LDA predicts that InGa2AlSb4 (indium gallium aluminum antimonide) (P3m1, #156) (remark: doubtful: it includes the strain energy of another functional's geometry) has a heat of formation of -0.12 eV/atom.